crystal & system & theory & a-axis lattice constant [Å] & c-axis length [Å] & average nearest-neighbor distance at the 6-coordinate dopant site [Å] & volume change per atom [%] \\
\hline
tetragonal perovskite KNbO3 & W_Nb defect, 25% W doping, +2.25% biaxial strain in the (001) plane & DFT (LDA) & 4.036 & 3.910 & 1.953 & -0.637 \\